DFT results

We ran DFT-PBEsol on the neutral point defect As_S in LaAsS (space group Pnma) (48-atom supercell, referenced to the pure elements) and found that its energy of formation is 2.93 eV.
We ran rev-vdW-DF2 on W8Mo (space group I4/mmm) and found that its computed E_gap is 0.00 eV.
We ran DFT-HSE06 on TaMoNiAl (110) (space group F-43m) (film thickness 6.5 Å) and found that its vacuum work function is 4.51 eV.
When the neutral point defect S_Sn (site 1 of 3) in TiSn3NbS10 (space group P3m1) (45 atoms/cell) is calculated with rVV10, the density of states within about 0.4 eV of the Fermi energy is 0.266 states/eV per atom.
When the (111) surface of Mg2Sc6N (space group Fm-3m) (10.4 Å film) is calculated with DFT-HSE06 (remark: doubtful: it includes the strain energy of another functional's geometry), the specific surface energy is 1.27 J m⁻².
When the point defect Cl_O (5-fold site) in LaVO3 (space group Pnma) (1-in-24 replacement) is calculated with DFT-PBEsol (remark: not the ground state), the energy of substitution is 4.41 eV.
When the (10-10) surface of LuPdAl (space group P-62m) (12.4 Å film) is calculated with r²SCAN+rVV10 (remark: doubtful), the density of states within about 0.2 eV of the Fermi energy is 0.662 states/eV per atom.
When SrFeCoSi2 (100) (space group I-4m2) (film thickness 7.9 Å) is calculated with PBEsol+DMFT, the maximum PM-phase persistent d-shell moment is 1.477 μB and the largest instantaneous d-electron local moment is 2.029 μB.
When a neutral H interstitial in GaAlN2 (space group P4/nmm) (32-atom cell, from the pure elements) is calculated with PET-OMat-S (machine-learned potential), the energy of formation is 1.98 eV.
We ran DFT-PBEsol on the point defect O_C in ZrTaAlC (space group P6_3mc) (12.5% O doping) and found that its density of states within about 0.4 eV of the Fermi energy is 0.336 states/eV per atom.
We ran DFT-HSE06 on ordered BaSe0.2S0.6Te0.2 (space group Imm2) and found that its E_form is -2.21 eV atom⁻¹.
We ran DFT-PBEsol on Heusler NbCo2Al (110) (film thickness 6.3 Å) and found that its average nearest-neighbor distance is 2.461 Å, its extent of the slab's atomic coordinates along the surface normal is 4.280 Å and its shortest interatomic contact is 2.402 Å.
When Pt5Ge (110) (space group C2/m) (film thickness 13.4 Å) is calculated with DFT-PBEsol, the vacuum work function is 5.46 eV.
When the neutral point defect P_Cu in Zr4CuP (space group P4/mcc) (24 atoms/cell) is calculated with DFT-PBEsol, the density of states within about 0.4 eV of the Fermi energy is 0.835 states/eV per atom.
We ran r²SCAN+D3(BJ)+SOC on Y6Ru5Ag (001) (space group Immm) (film thickness 7.2 Å) and found that its vacuum work function is 3.80 eV.
When SrPbZr3O8 (space group Cm) is calculated with DFT-HSE06, the bulk modulus B_0 is 100 GPa.
We ran DFT (LDA) on Sb substituting for Se in a sheet of WMoS3Se (1 in 6) (remark: doubtful: it includes the strain energy of another functional's geometry) and found that its energy of substitution is 2.15 eV.
When LaY2Cu (110) (space group P4/mmm) (film thickness 4.9 Å) is calculated with DFT-PBEsol, the density of states within about 0.2 eV of the Fermi energy is 1.108 states/eV per atom.
We ran DFT-r2SCAN on CrAl2 (001) (space group I4_1/amd) (film thickness 17.3 Å) and found that its density of states within about 0.2 eV of the Fermi energy is 0.409 states/eV per atom, its spin polarisation near the Fermi level is -1.74 % and its largest local magnetic moment (spin contribution) is 3.596 μB.
When the point defect Ni_Rh in ScRh2CoB (space group P4/mmm) (1-in-12 replacement) is calculated with DFT-r2SCAN, the energy of substitution is 0.75 eV.
We ran rev-vdW-DF2 on a freestanding sheet of Au2SbF8 (space group C2/m) (number of layers: 1) and found that its average nearest-neighbor distance is 1.930 Å, its thickness between the outermost atoms is 2.303 Å, its unit-cell parameter a is 5.441 Å and its length of lattice vector b is 14.47 Å.
When the point defect Bi_Se (site 7 of 7) in Mg3Zn4Se7 (space group R3m) (1-in-21 replacement) is calculated with r²SCAN+D4, the energy of substitution is 4.12 eV.
When the neutral point defect Zr_Sn (site 3 of 5) in ScZr4Ni5Sn5 (space group R3m) (45 atoms/cell) is calculated with DFT-HSE06 (remark: doubtful: the average over energy may be far from the value at the Fermi level itself, and can even change the other way), the density of states within about 0.4 eV of the Fermi energy is 0.276 states/eV per atom.
We ran r²SCAN+SOC on CaIrGa4 (space group Pmma) (remark: doubtful: it includes the strain energy of another functional's geometry) and found that its E_form is -0.55 eV atom⁻¹.